Simulation summary

Calculations on a free-standing (101) slab of tetragonal (P42/nmc) HfO₂ with 2 cation layers (orientation given for a 3.6 × 3.6 × 5.2 Å bulk cell, top and bottom each with 4 × (O exchanged for 2 F) per 45 Å²) with r2SCAN+rVV10 (remark: not checked against measurements; the film left that phase as it relaxed, and what it became depends on the search; the phase may yet survive in DFT) yield a half the slab's total excess 2D stress along the 7.13 Å lattice vector (tensile positive) of 0.39 N/m, an excess stress per surface transverse to the 7.13 Å cell edge (positive values tensile) of 1.65 N/m and an unsigned excess shear stress τ per film face along the cell's 7.13 Å side of 1.30 N/m.